With HISS, we obtain for the (0 1 0) surface plane of IrP2 (iridium phosphide) (P21/c, monoclinic) (5.8 Å thick) (remark: doubtful: it includes the strain energy of another functional's geometry) a surface energy of 1.9 J/m2.

With PET-OMat-S (machine-learned potential), we obtain for the neutral Hf_Al defect in Hf-Pt-Al compound HfPt5Al (P4/mmm, tetragonal) (supercell size: 28 atoms, reference: pure elements) a formation energy of 0.9 eV.

With MACE-MPA-0 (machine-learned potential), we obtain for K2NaBP2 (C2/m) a shear modulus (Hill average) of 8.93 GPa, a Young's modulus (Hill average) of 23.53 GPa, a Poisson's ratio (Hill average) of 0.318, a longitudinal speed of sound in a polycrystal of 4.313 km/s, a transverse speed of sound in a polycrystal of 2.230 km/s and an elastic Debye temperature of 248.3 K.

Calculations on the neutral V_Ac defect in K2AcLaS4 (potassium actinium lanthanum sulfide) (P2/m, monoclinic) (supercell of 32 atoms) with r2SCAN+D4 yield a calculated widest gap near the Fermi level of 2.801 eV and a calculated gap between filled and empty levels of 0.081 eV.

With r2SCAN+rVV10, we obtain for Ba2Cu3AgO4 (barium copper silver oxide) (C2/m, monoclinic) a calculated band gap of 1.9 eV.

Calculations on the neutral V_Ti defect (7-fold site) in Ti-Ir-Co compound Ti4Ir2Co (R-3m, rhombohedral) (supercell of 28 atoms) with DFT (PBEsol) yield a density of states within about 0.4 eV of the Fermi level of 0.837 states/eV per atom and a largest spin moment on one atom of 0.000 μB.

With r2SCAN meta-GGA, we obtain for the (1 1 0) surface plane of Zr-Cu-Ga compound ZrCuGa (F-43m, cubic) (6.3 Å thick) a surface energy of 2.1 J/m2.

With HSE06 hybrid DFT, we obtain for the Ni_Fe defect in FeB4 (iron boride) (Pnnm, orthorhombic) (on 1 of 8 sublattice sites) a substitution energy of 0.6 eV.